First-principles data

W3Ni2Al3 (space group P-62m) was studied in SOGGA, where its electronic density of states near the Fermi level (within about 0.4 eV) equals 0.840 states/eV per atom.

Within r2SCAN, a neutral Ge-site vacancy in BaMg$_{2}$AgGe (space group I4mm) (periodic cell with 25 atoms) is found to have an electronic density of states near the Fermi level (within about 0.4 eV) of 0.446 states/eV per atom.

Within HSE06, MgHf2Pd9 (space group P4/mmm) is found to have an electronic density of states near the Fermi level (within about 0.4 eV) of 0.285 states/eV per atom.

Neutral vanadium on the Ti site (site 2 of 2) in Ti$_{3}$V$_{2}$C$_{5}$ (space group C2/m) (periodic cell with 30 atoms) was studied in HSE06, where its electronic density of states near the Fermi level (within about 0.4 eV) equals 0.286 states/eV per atom.